Simulation summary

Compound, Space group, Functional, Result
skutterudite RhSb3, -, r2SCAN, lightness (L*) 80; CIELAB a* 0.00; CIELAB yellow-blue coordinate b* 0.00; CIELAB chroma C* 0.00
Cs3PtH5, P4/mbm, r2SCAN, conduction-band density-of-states effective mass 1.5 m0; effective conduction band density of states (300 K) 4.7e+19 cm⁻³; energy distance from the lowest conduction band to the next 0.00 eV; hole effective mass m_p* 0.80 m0; m_dh* 0.76 m0; effective density of states at the valence band edge at 300 K 1.7e+19 cm⁻³